Computed values

- TiO<sub>2</sub> glass, iron dopant on a titanium site, mean value for the sites sampled: DFT-HSE06 (remark: this method failed its lab check; a learned potential made the glass) Hubbard correlation energy U_eff of the center with charge -1 2.03 eV